Simulation summary

Crystal & Case & Method & Remark & Result \\
\hline
Si–C bond cleavage by aqueous HF2⁻ in the low-k organosilicate cluster model Si(OH)3-CH3 & 2 further explicit waters, etchant at 1 mol/L, associative path & LC-ωPBE-D3(BJ)/SMD//B3LYP-D4 & this method missed its lab check; the change with temperature is unreliable & log10 of the Eyring rate constant per bond (s⁻¹) at 80 °C and 1 M etchant -12.2 \\
aqueous oxidation of the Si-Si bond of Si(NH2)3-SiH3 (a cluster model of silicon-rich nitride) by HO2⁻ & 3 further explicit waters, etchant at 1 mol/L, multistep oxidation & r2SCAN-D4/SMD//B3LYP-D4 & this method missed its lab check; the change with temperature is unreliable & log10 of the Eyring rate constant per bond (s⁻¹) at 80 °C and 1 M etchant 6.0 \\
H2F3⁻-induced rupture of the Si–O linkage of Si(OH)F2-OH in aqueous medium & 3 further explicit waters, etchant at 1 mol/L, associative path & LC-ωPBE-D3(BJ)/SMD//B3LYP-D4 & this method missed its lab check; the change with temperature is unreliable & log10 of the Eyring rate constant per bond (s⁻¹) at 80 °C and 1 M etchant 6.4 \\
Si-Br bond breaking on halogen-etched silicon with H2O as the attacking species (Si(SiH3)3-Br cluster, aq.) & 4 further explicit waters, in pure water, associative path & LC-ωPBE-D3(BJ)/SMD//B3LYP-D4 & this method missed its lab check; the change with temperature is unreliable; rough, as its top isn't a saddle & log10 of the Eyring rate constant per bond (s⁻¹) in pure water at 80 °C 6.3; log10 of the Eyring rate constant per bond (s⁻¹) in pure water at 160 °C 6.1 \\
breaking of the In-P bond in a cluster model of InP, In(OH)2(H2O)-PH2, on reaction with HF in the aqueous phase & 1 further explicit water, etchant at 1 mol/L, a path on which the metal first binds the new group & PBE0-D3(BJ)/SMD//B3LYP-D4 & this method missed its lab check; the change with temperature is unreliable; the metal has fewer neighbors than in many solids, so may react far more easily than its film; the metal may hold too few waters; ωB97M-V's barriers on metals are below measured ones & log10 of the Eyring rate constant per bond (s⁻¹) at 80 °C and 1 M etchant -0.9 \\
hydrolytic cleavage of the indium–arsenic bond of the InAs model compound In(OH)2(H2O)-AsH2 by H3O⁺ in aqueous acid & no further explicit waters, etchant at 1 mol/L, hydrolysis & r2SCAN-D4/SMD//B3LYP-D4 & this method missed its lab check; the change with temperature is unreliable; the metal has fewer neighbors than in many solids, so may react far more easily than its film; the metal may hold too few waters; with so few waters the barrier may be far off; ωB97M-V's barriers on metals are below measured ones & log10 of the Eyring rate constant per bond (s⁻¹) at 80 °C and 1 M etchant -3.5; log10 of the Eyring rate constant per bond (s⁻¹) at 160 °C and 1 M etchant -0.8 \\
oxidation in aqueous solution of the Si-Si bond in SiH(OH)-Si on an edge of a ten-silicon-atom cage capped with H, mimicking a (100) face, by H2O2 together with F⁻ ions & 3 further explicit waters, etchant at 1 mol/L, its parts already together, multistep oxidation & r2SCAN-D4/SMD//B3LYP-D4 & this method missed its lab check; the change with temperature is unreliable & log10(k_Eyring/s⁻¹) per bond at 80 °C with 1 mol/L pre-associated etchant 3.8 \\
the aqueous cleavage of the Si-O bond of Si(OH)3-OGe(OH)3 (a cluster model of SiGe's oxide) by H2F3⁻ & 3 further explicit waters, etchant at 1 mol/L, associative path & PBE0-D3(BJ)/SMD//B3LYP-D4 & this method missed its lab check; the change with temperature is unreliable & log10 of the Eyring rate constant per bond (s⁻¹) at 80 °C and 1 M etchant 5.0 \\
cleavage of the Si–O bond by aqueous OH⁻ in the Si(OSiH3)F2-OSiH3 cluster model of SiO2 & 2 further explicit waters, etchant at 1 mol/L, associative path & PBE0-D3(BJ)/SMD//B3LYP-D4 & this method missed its lab check; the change with temperature is unreliable & log10 of the Eyring rate constant per bond (s⁻¹) at 80 °C and 1 M etchant 4.5 \\
attack of HF2⁻, accompanied by NH4⁺, that cleaves the Si–O bond of Si(OSiH3)3-OSiH3 (a molecular model of SiO2) in water & 3 further explicit waters, etchant at 1 mol/L, its parts already together, associative path & r2SCAN-D4/SMD//B3LYP-D4 & this method missed its lab check; the change with temperature is unreliable & log10(k_Eyring/s⁻¹) per bond at 80 °C with 1 mol/L pre-associated etchant 3.2 \\
Ge–Ge bond cleavage in Ge(GeH3)2(OH)-GeH3 (Ge cluster model) by H2O, assisted by H3PO4, in aqueous solution & 3 further explicit waters, etchant at 1 mol/L, direct path with no adduct & r2SCAN-D4/SMD//B3LYP-D4 & this method missed its lab check; the change with temperature is unreliable; ωB97M-V's barriers for Ge and SiGe are far above those from measured etch rates & log10 of the Eyring rate constant per bond (s⁻¹) at 80 °C and 1 M etchant -9.5; log10 of the Eyring rate constant per bond (s⁻¹) at 160 °C and 1 M etchant -7.2 \\
the aqueous cleavage of the Si-Si bond of Si(OH)3-Si(SiH3)2GeH3 (a cluster model of SiGe) by HF2⁻ & 3 further explicit waters, etchant at 1 mol/L, associative path & ωB97M-V/C-PCM//B3LYP-D4 & this method missed its lab check; the change with temperature is unreliable & log10 of the Eyring rate constant per bond (s⁻¹) at 80 °C and 1 M etchant 5.6 \\
the aqueous cleavage of the Si-N bond of SiH3-NHSiH3 (a cluster model of hydrogen-rich nitride or polysilazane) by F⁻ & 3 further explicit waters, etchant at 1 mol/L, associative path & PBE0-D3(BJ)/SMD//B3LYP-D4 & this method missed its lab check; rough, as its top isn't a saddle; ωB97M-V's Si-N barriers are far below those from measured etch rates & log10 of the Eyring rate constant per bond (s⁻¹) at 25 °C and 1 M etchant -1.4 \\
F⁻-induced rupture of the Si–Si bond in the model silicon cluster SiHF2-SiH3 in water with NH4⁺ present & 3 further explicit waters, etchant at 1 mol/L, its parts already together, associative path & PBE0-D3(BJ)/SMD//B3LYP-D4 & this method missed its lab check; the change with temperature is unreliable & log10(k_Eyring/s⁻¹) per bond at 80 °C with 1 mol/L pre-associated etchant 1.2 \\
aqueous-phase Si–O bond cleavage of Si(NH2)(OH)2–OSiH3 (silicon oxynitride cluster) by F⁻ in the presence of NH4⁺ & 3 further explicit waters, etchant at 1 mol/L, its parts already together, associative path & PBE0-D3(BJ)/SMD//B3LYP-D4 & this method missed its lab check; the change with temperature is unreliable & log10(k_Eyring/s⁻¹) per bond at 80 °C with 1 mol/L pre-associated etchant 3.0 \\
cleavage of the Ge–Si bond by aqueous HF2⁻ in the Ge(SiH3)(OH)2-SiH3 cluster model of SiGe & 6 further explicit waters, etchant at 1 mol/L, associative path & LC-ωPBE-D3(BJ)/SMD//B3LYP-D4 & this method missed its lab check; the change with temperature is unreliable; ωB97M-V's barriers for Ge and SiGe are far above those from measured etch rates & log10 of the Eyring rate constant per bond (s⁻¹) at 80 °C and 1 M etchant -10.7 \\